{"compound": "Zr4Al", "space_group": "I4/m, tetragonal", "method": "GGA-PBEsol", "electronic density of states near the Fermi level (within about 0.2 eV) [states/eV per atom]": 1.238, "G_H [GPa]": 36.48, "Young's modulus (Voigt–Reuss–Hill average) [GPa]": 97.64, "single-crystal elastic constant C11 [GPa]": 132.0, "single-crystal elastic constant C12 [GPa]": 89.84, "single-crystal elastic constant C13 [GPa]": 85.18}
{"compound": "Hg4LaCd", "space_group": "P4/mmm", "system": "on the lattice of Mg4LaCd", "method": "r2SCAN meta-GGA", "electronic density of states near the Fermi level (within about 0.2 eV) [states/eV per atom]": 0.459}
{"compound": "ScCoC2", "space_group": "P4/nmm, tetragonal", "method": "r2SCAN meta-GGA", "electronic density of states near the Fermi level (within about 0.2 eV) [states/eV per atom]": 0.136}
{"compound": "Hf3SSeTe4", "space_group": "P3m1", "method": "DFT-LDA", "electronic density of states near the Fermi level (within about 0.2 eV) [states/eV per atom]": 0.227}
{"compound": "Sr3CuAg2As3", "space_group": "R32, rhombohedral", "system": "(10-10) in-plane biaxial strain of -3%", "method": "HSE06 hybrid DFT", "electronic density of states near the Fermi level (within about 0.2 eV) [states/eV per atom]": 0.051, "E_strain [meV atom⁻¹]": 16.54, "average in-plane normal stress (+ tensile, − compressive) [GPa]": -3.816}
{"compound": "ReIn", "space_group": "P6/mmm, hexagonal", "method": "GGA-PBEsol", "electronic density of states near the Fermi level (within about 0.2 eV) [states/eV per atom]": 0.387, "G_H [GPa]": 75.00, "Young's modulus (Voigt–Reuss–Hill average) [GPa]": 195.9, "single-crystal elastic constant C11 [GPa]": 334.7, "single-crystal elastic constant C12 [GPa]": 161.1, "single-crystal elastic constant C13 [GPa]": 69.96}
{"compound": "HgP2", "space_group": "P63/mmc", "system": "at 2 GPa", "method": "HSE06+D3(BJ)", "electronic density of states near the Fermi level (within about 0.2 eV) [states/eV per atom]": 0.041}
{"compound": "Ca2GaGe", "space_group": "Amm2", "method": "PBEsol+SOC", "electronic density of states near the Fermi level (within about 0.2 eV) [states/eV per atom]": 0.327, "mean Fermi speed [10⁵ m/s]": 4.220}